Computed values

Crystal & Space group & Functional & Length of lattice vector a [angstrom] & Lattice constant b [angstrom] & Unit cell dimension c [angstrom] & Theoretical density [g/cm^3] & Average nearest-neighbor distance ⟨d_NN⟩ [angstrom] \\
\hline
BiNbTe₄ & Imma, No. 74 & DFT (r2SCAN) & 7.671 & 8.896 & 12.18 & 6.491 & 2.863 \\